Computed values

According to r²SCAN+rVV10, a free-standing (112) film of 8 cation layers cut from tetragonal (P42/nmc) HfO2 (indexed on a 3.6 × 3.6 × 5.2 Å cell, with 2 × (O replaced by 2 F) on each face per 36 Å² cell) (remark: not checked against measurements; it may have no barrier to the lower form; only metastable) has an interlayer relaxation between cation layers 7 and 8 relative to the bulk (numbered from the surface with the higher vacuum level) of -5.2 %.

At the r²SCAN+rVV10 level, a free-standing (001) film of 12 cation layers cut from polar orthorhombic (Pca21) Hf0.5Zr0.5O2 (polar axis c, Hf and Zr in alternate planes, with 2 H2O taken up on each face and 1 × (H⁺ taken off on the positive face and H⁺ added on the negative face) per 26 Å² cell) (remark: not checked against measurements) shows an interlayer relaxation between cation layers 7 and 8 relative to the bulk (numbered from the positive polar surface) of -0.1 %, an interlayer relaxation between cation layers 8 and 9 relative to the bulk (numbered from the positive polar surface) of -0.1 %, an interlayer relaxation between cation layers 9 and 10 relative to the bulk (numbered from the positive polar surface) of -0.1 %, an interlayer relaxation between cation layers 10 and 11 relative to the bulk (numbered from the positive polar surface) of 0.2 % and an interlayer relaxation between cation layers 11 and 12 relative to the bulk (numbered from the positive polar surface) of -0.5 %.

According to r²SCAN+rVV10, a vacuum-separated ZrO2 (011) slab containing 8 cation planes and constructed from the non-centrosymmetric orthorhombic structure (space group Pca2_1) (polar axis along c, 4 H2O adsorbed on each surface per 38 Å² cell) (remark: not checked against measurements) has an interlayer relaxation between cation layers 7 and 8 relative to the bulk (numbered from the positive polar surface) of 0.2 %.